Within r2SCAN+rVV10, the short-circuited TiN(111)/wz-Al₀.₆₇Sc₀.₃₃N(0001)/TiN(111) heterostructure with each electrode terminated by its Ti plane (8 cation planes thick, ordered alloy with zigzag chains of the rarer cation, rock-salt TiN strained to fit the film, abrupt single-domain model, with 1 N removed and 1 O added for each outermost cation at its top interface, polarized toward the top interface) (remark: not checked against measurements; the electrode is strained by up to 5.6%) is found to have an out-of-plane strain ε_33 at the film's midplane (reference: bulk at the same in-plane lattice) of -0.3 %.
an Co atom inserted into amorphous ZrSiO₄ (mean over cells' lowest sites) was studied in r2SCAN meta-GGA (remark: not checked against measurements; a learned potential made the glass), where its triple donor level (3+/2+) above E_v equals 0.40 eV and its double donor level (2+/+) above E_v equals 2.74 eV.
The point defect Zr_Sn in tetragonal Zn₂SnO₄ (No. 91) (with the pure elements as reservoirs) was studied in rev-vdW-DF2 with HSE06 band edges (remark: not checked against measurements), where its defect formation enthalpy with the Fermi energy at midgap equals -4.70 eV and its ground-state defect charge for E_F − E_V = E_g/2 equals 0.00 e.
Within r2SCAN with HSE06 band edges + a hydrogenic model with r2SCAN's band mass, the point defect Liᵢ in zinc-blende GaP (remark: a lower state may be missing) is found to have a donor level (+/0) above E_v of 2.23 eV and a donor ionization energy (+/0) of 0.03 eV. In experiments on GaP (F-43m), the defect level below the conduction band is 56 meV (for Li, donor, other tetrahedral interstitial site) and the defect level below the conduction band is 86 meV (for Li, donor, interstitial with four Ga neighbours, associated with another defect).
A Zn atom (bonded to 4 O; to 5 O without the defect; 3.31 Å from the defect) at interstitial H (charge -1; as a hydroxyl; nearest metals Ga at 2.3 Å, Zn at 2.4 Å, In at 2.9 Å, Zn at 3.1 Å and In at 3.3 Å) in amorphous In-Ga-Zn oxide (In:Ga:Zn = 2:1:2) was studied in r2SCAN meta-GGA (remark: not checked against measurements; a learned potential made the glass; the structure isn't a minimum in HSE06; metals trap two of the electrons, and in HSE06 such forms are almost never as stable as charge +1; includes a lasting rearrangement of the glass; without the cell's charged background, about 0.2 eV higher per unit of positive charge; with the core hole its sign may differ), where its Zn 1s binding energy shift without final-state effects, relative to the Zn average in the defect-free film equals -0.43 eV and its Zn 1s binding energy shift in the initial-state approximation, relative to the same atom without the defect equals -0.34 eV.
A nearest-neighbor Mg_Al–S_N pair in wurtzite AlN (No. 186) (in its lowest form at each charge) was studied in HSE06 hybrid DFT (remark: not checked against measurements), where its relaxation volume in charge state 0 equals 16.0 Å^3, its biaxial strain coefficient of the formation energy, (001) plane, tensile strain positive, charge state q = 0 equals -361 meV/% and its slope of defect formation energy vs. axial tensile strain, uniaxial stress in the [100] direction, q = 0 equals -128 meV/%.
Within HSE06 hybrid DFT, interstitial H near the interface of Al2O3 on 4H-SiC(0001) (3.8 Å into the amorphous Al2O3 from interface 2, the C face, (000-1), of 4H-SiC against Al2O3, bonded to 2 O at charge +1, bonded to 1 O at charge -1) (remark: one site in one model; shallow levels aren't counted; includes a wider rearrangement of the stack; involves a charge that breaks a bond of the interface's own; the H stays a proton, with its electrons on the stack's own atoms) is found to have an equilibrium defect charge at E_F − E_V = 0, referenced to the 4H-SiC valence band of 1 e and a stable defect charge in the n-type limit (E_F = E_CBM) of 4H-SiC of -1 e.
Within r2SCAN+rVV10, the reaction SiHCl* → SiCl* + H* (decomposition of an adsorbed fragment; the group's H moves to a surface Si atom that is two bonds from its site) bridging the two atoms of one dimer (Si and Si) on otherwise clean Si0.5Ge0.5(001)-2×1, strained to the lattice of Si (−2.0%) (2.36 nm² cell) (remark: one random arrangement of the alloy) is found to have a d(H–Si) at the TS (bond formed) of 1.69 Å, a transition-state interatomic distance of the Si–H bond broken in the reaction of 2.03 Å and a lower bound on the imaginary vibrational wavenumber of the transition state of 730 cm-1.
Within optB86b-vdW on r2SCAN geometries, Mo migration by the vacancy mechanism in TaN (P-62m) (on Ta's site, paired with a vacancy of Ta) (remark: the same calculation in r2SCAN missed its lab check; may not be converged with the cell's size) is found to have an E_a for diffusion at constant c_v of 3.92 eV.
The etch step (*Si)2SiI2 + HI(g) → (*Si)SiI3 + *SiH (HI breaking the Si-Si back bond; once the site has reacted with 1 HI) on H-terminated Si(111) (one H per surface Si atom) (1.15 nm² cell) was studied in HSE06-D3(BJ)//r2SCAN+rVV10 (remark: not checked against measurements), where its ΔE_ads prior to reaction (< 0 when bound) equals -0.36 eV and its energy change on forming the product from the separated reactants at the most favourable site identified equals -0.29 eV.
Within r2SCAN on r2SCAN+rVV10 geometries, the reaction Si-CH3 + HBr → Si-Br + CH4 of one molecule with one Si-CH3 bond in porous organosilica glass (SiCOH) with Me/Si = 2/3 (simulation cell: Si₂₇C₁₈O₄₅H₅₄) (at one 1.84 Å bond picked for a low transition state, with the attacked Si bonded to 3 O and 1 C, and the leaving C to 3 H and 1 Si at angles of 111°, 111° and 112° to the bond) (remark: barely checked against measurements; the glass is a bond-switching model; probably about 0.2 eV too low, to judge by coupled cluster on molecules) is found to have a transition-state energy relative to the gas-phase molecule and pristine glass of 1.45 eV and an activation barrier ΔE‡ referenced to the molecule's most stable precursor state at the bond of 1.67 eV.
Within DD-RSH-CAM, the point defect N_S in B1 PbS is found to have a r_min(N–Pb), charge state q = -1 of 2.28 Å and a N displacement from the ideal lattice site, charge state -1 of 0.54 Å.
A Ga atom (with a share of the trapped electrons; neighbours O at 1.87, 1.88 and 1.91 Å; nearest metal Ga at 2.38 Å; 4.16 Å from the defect) at interstitial H (charge -1; as a hydroxyl; nearest metals Ga at 2.6 Å, Ga at 2.6 Å, Ga at 2.8 Å, Ga at 2.8 Å and In at 3.0 Å) in non-crystalline In-Ga oxide of metal composition In:Ga = 1:5 was studied in r2SCAN meta-GGA (remark: such values missed their lab check; a learned potential made the glass; the structure isn't a minimum in HSE06; metals trap two of the electrons, and in HSE06 such forms are almost never as stable as charge +1; includes a lasting rearrangement of the glass; the sign means little, as η is near 1), where its ⁷¹Ga quadrupolar coupling constant C_Q equals -17.3 MHz and its quadrupolar asymmetry equals 0.91.
three-coordinated Si defect (2 × Si, 1 × O neighbors) near the interface of Si(001) with Al₂O₃ (0.6 Å into the Si from interface 1, the upper (001) face of Si against Al2O3, total charge +1, reaction: Si-H → bare Si + H in a nearby bond) was studied in r2SCAN meta-GGA (remark: one path at one site in one model; only H's modes are counted; the same calculation in HSE06 missed its lab check), where its zero-point energy contribution to the forward reaction barrier for hydrogen (¹H) equals -0.071 eV, its zero-point energy correction to the forward activation energy, with deuterium equals -0.050 eV, its ΔZPE of the reverse barrier with hydrogen equals -0.069 eV, its zero-point contribution to the barrier of the back reaction with deuterium equals -0.049 eV, its zero-point energy contribution to ΔE of reaction, with hydrogen equals -0.002 eV and its zero-point vibrational energy (ZPVE) correction to the energy of reaction, deuterium case equals -0.001 eV.
Within r2SCAN meta-GGA, an O atom (bonded to 1 Ga and 3 Zn; 3.50 Å from the defect) at interstitial H (charge +1; as a hydroxyl; nearest metals Ga at 2.4 Å, Zn at 2.6 Å, Ga at 2.7 Å, Zn at 2.9 Å and Ga at 3.1 Å) in non-crystalline Ga-Zn oxide of metal composition Ga:Zn = 1:1 (remark: not checked against measurements; a learned potential made the glass; without the cell's charged background, about 0.2 eV higher per unit of positive charge; with the core hole its sign may differ) is found to have an O 1s binding energy shift without final-state effects, relative to the O average in the defect-free film of 0.63 eV and an O 1s binding energy shift in the initial-state approximation, relative to the same atom without the defect of 0.03 eV.
Within r2SCAN-D4//ωB97X-D3(BJ), the gas-phase protolysis RhF6 + CH3CH(CH3)OH → Rh(CH3CH(CH3)O)F5 + HF (remark: the same calculation in ωB97M-V missed its lab check on activation energies) is found to have a H(TS) − H(separated reactants) at 298 K on the quartet path of 15.7 kJ/mol.
O-deficient site (V_O) with added N close to the a-HfO₂/a-InGa₃Zn₂O₈ interface (0.7 Å into the amorphous InGa3Zn2O8 from interface 1) was studied in HSE06 hybrid DFT (remark: one site in one model; a nearby site is lower; a lower state of another sort isn't counted; a lower structure may be missing; includes a wider rearrangement of the stack; an unsure charge correction; not checked against measurements), where its energy released on binding a free N atom, with the Fermi level at the valence-band maximum of amorphous InGa₃Zn₂O₈ equals 10.34 eV and its binding energy with respect to atomic N (positive = exothermic binding) at E_F = E_V + E_g/2 of amorphous InGa₃Zn₂O₈ equals 6.05 eV.
Within r2SCAN ΔSCF on HSE06 geometries, an O atom (bonded to 1 H at 1.00 Å, 1 C at 1.52 Å and 1 Si at 1.84 Å; bonded to the added H; 1.1 Å into the amorphous SiO2 from the interface) at interstitial H (charge +1; 1.3 Å into the amorphous SiO2 from the interface) in a stack of 4H-SiC(1-100)/SiO₂ interface structure (remark: atoms' shifts narrowly missed their lab check; one small model of the interface) is found to have an O 1s core-level shift relative to the same atom in the defect-free structure of 3.26 eV.
the gas-phase dissociative ionization e⁻ + Te(NH2)(NHtBu) → Te(NH2)⁺ + NHtBu + 2 e⁻ was studied in ωB97M-V//ωB97X-D3(BJ) (remark: not checked against measurements; a ground state's spin is unsure), where its thermochemical threshold E_th(0 K) equals 10.28 eV.
Within rev-vdW-DF2//r2SCAN+rVV10, the ligand transfer F* + GeCl4 → Cl* + GeFCl3, which hands Cl to a top Al atom (originally bonded to 5 F) on five-coordinate site of α-AlF₃(01-12) (1.92 nm² cell) (remark: not checked against measurements) is found to have an energy of the deepest well located, relative to the separated reactants of -0.76 eV.
The reaction Se-Se + CH3OH → Se-OCH3 + H-Se of one molecule with one Se-Se bond in amorphous GeSe2 (at one 2.35 Å bond picked as typical, with the attacked Se bonded to 1 Se and 1 Ge, and the leaving Se to 1 Se and 1 Ge at an angle of 100° to the bond, before the molecule comes) was studied in r2SCAN+rVV10 (remark: a learned potential made the glass), where its Bader atomic charge Q of the attacked selenium centre equals -0.22 e and its atoms-in-molecules (AIM) net charge of the leaving selenium equals -0.22 e.
The band of the Al-C stretch of CH3 bonded to Al and Ru (mixed with the Al-O stretch of O bonded to Al and three Ru; the higher in wavenumber of 2 such; one mode per cell) at the reacting site after the step AlMe3 → AlMe2* + Me* on (2×2)-O/Ru(0001), 0.25 ML in hcp hollow sites (1.0 nm² cell) was studied in r2SCAN+rVV10 (remark: such values missed their lab check in r2SCAN+rVV10; the product may have lower forms), where its harmonic vibrational wavenumber ν̃ equals 590 cm-1.
Within r2SCAN meta-GGA, an In atom (bonded to 6 O; 2.82 Å from the defect) at interstitial H (charge +1; as a hydroxyl; nearest metals In at 2.6 Å, In at 2.7 Å, In at 2.8 Å, In at 2.9 Å and In at 3.0 Å) in non-crystalline In-Zn oxide of metal composition In:Zn = 2:1 (remark: such values missed their lab check, which had only other elements; a learned potential made the glass; the sign means little, as η is near 1) is found to have a ¹¹⁵In quadrupolar coupling constant C_Q of 107 MHz and a quadrupolar asymmetry of 1.
Within r2SCAN ΔSCF on r2SCAN+rVV10 geometries, a C atom (bonded to 3 H and C; one of 8 alike) of intact adsorbed Hf(NEt2)4 on amorphous SiO₂ with 4.1 F atoms/nm² (coverage 0.69 per nm²) (remark: not checked against measurements; one small patch, and a learned potential made the glass; the surface is metastable, as it has a lower form) is found to have a core-level C 1s binding-energy shift (relative to C bonded to 3 H and C in gaseous Hf(NEt2)4) of 0.41 eV, an initial-state part of the C 1s shift (relative to C bonded to 3 H and C in gaseous Hf(NEt2)4) of 0.97 eV and a final-state (screening) part of the C 1s shift (relative to C bonded to 3 H and C in gaseous Hf(NEt2)4) of -0.56 eV.
He trapped at a vacancy of Si in Ni3Si (Pm-3m) (He next to 12 Ni, including the vacancy's formation, He taken from He gas, removed Si referred to the pure element) was studied in r2SCAN meta-GGA (remark: not checked against measurements), where its dissolution energy neglecting zero-point vibrations equals 5.32 eV and its dissolution energy including zero-point vibrational energy equals 5.39 eV.
Within optB86b-vdW on r2SCAN geometries, Au on Si's site in ZrSi2 (Cmcm) (the lowest of the inequivalent sites) (remark: not checked against measurements) is found to have a defect formation energy of dissolved Au, chemical potentials fixed by bulk Au and bulk Si of -0.11 eV.
The point defect P_O in beta-Ga₂O₃ (on the O site with 3 Ga neighbours at a mean 1.91 Å, net spin 1 μB at charge +2 and 0 μB at charge +1, in a metastable form at charge +1) was studied in r2SCAN + one-dimensional multiphonon theory with HSE06 coupling (remark: one charge is never the lowest (negative U); the host also self-traps holes; the repulsion is overstated; such values missed their lab check badly, and real capture can be far faster), where its hole capture cross-section σ_p at 300 K via direct multiphonon emission, defect charge q = +1 before capture equals 1.7e-20 cm².
Within PBE0-D3(BJ)/SMD//B3LYP-D4, the aqueous oxidation of the Si-C bond of Si(OSiH₃)(OH)₂-CH₃ (a cluster model of a low-k organosilicate) by HO₂⁻ (3 further explicit waters, etchant at 1 mol/L, multistep oxidation) (remark: this method missed its lab check) is found to have a free energy of the pre-reaction complex with respect to the isolated reactants at 25 °C of -15.7 kJ/mol, a Gibbs free energy of the first transition state (Si-O bond formation) relative to the separated reactants at 25 °C of 40.8 kJ/mol, a free energy of the adduct intermediate relative to the isolated reactants at 25 °C of 18.3 kJ/mol, a G(TS2) − G(separated reactants), C–O forming, Si–C breaking, O–O breaking, H transfer, 25 °C of 101.8 kJ/mol and a product-complex free energy at 25 °C, referenced to the free reactants of -330.4 kJ/mol.
the gas-phase dissociative electron attachment e⁻ + Ti(NMe2)3(SMe) → Ti(NMe2)3 + SMe⁻ was studied in B2GP-PLYP-D3(BJ)//ωB97X-D3(BJ) (remark: not checked against measurements), where its thermochemical threshold E_th(0 K) equals 1.94 eV.
Within PBEsol ΔSCF on r2SCAN+rVV10 geometries, a surface Zn atom (bonded to 4 O; 2.6 Å below the adsorbate-free surface's top heavy atom) beside the adsorbed product of the step O-BCl2* + H2O → O-BCl(OH)* + HCl (earlier: BCl3 binds at O-H and loses Cl as HCl) on amorphous InGaZnO4 with 6.9 OH per nm² (coverage 0.86 per nm²) (remark: its lab check passed, but had no case like this; one small patch, and a learned potential made the glass; the surface is metastable, as it has a lower form; its calibration, in a metal, may not carry over; the product may have lower forms) is found to have a Zn 2p3/2 core-level binding energy (CLBE, from the surface's pre-adsorption vacuum level, aligned to one measured peak) of 1025.96 eV.
Interstitial H in cubic Sc2O3 (Ia-3) (net spin 1 μB at charge 0 and 0 μB at charge -1) was studied in DD-r2SCAN (remark: one charge is never the lowest (negative U); such values missed their lab check), where its vertical PL energy, conduction band electron captured by the defect at q = 0 equals 2.23 eV, its vertical defect-to-conduction-band transition energy, initial charge -1 equals 5.52 eV, its E_em for hole capture at q = -1 (vertical, if radiative) equals 1.19 eV and its vertical absorption energy for exciting a valence band electron to the defect at charge 0 equals 4.48 eV.
A nearest-neighbor Lu_Hf–Lu_Hf pair in monoclinic HfO₂ (charge -1, spin 1/2, about C1 symmetry, nucleus: O with 1 Hf at 2.10 Å and 2 Lu at 2.23 to 2.30 Å, with the most spin) was studied in r2SCAN on HSE06 geometries (remark: this charge is never the stable one), where its ¹⁷O quadrupolar coupling constant C_Q equals -12.6 MHz and its site spin magnetisation (Voronoi-cell integration) equals 0.695 electrons.